{"compound": "Mg2SrP2", "space_group": "I4/mmm, no. 139", "method": "HSE", "formation enthalpy [eV atom⁻¹]": -0.94}
{"compound": "NaAuTe", "space_group": "F-43m", "method": "mBEEF", "formation enthalpy [eV atom⁻¹]": -0.62}
{"compound": "Ta5Ge", "space_group": "Cmmm, no. 65", "method": "r²SCAN", "formation enthalpy [eV atom⁻¹]": -0.11}
{"compound": "MnGeO3", "space_group": "Pmma, no. 51", "method": "HSE", "remark": "not the ground state; doubtful: it includes the strain energy of another functional's geometry", "formation enthalpy [eV atom⁻¹]": -1.76}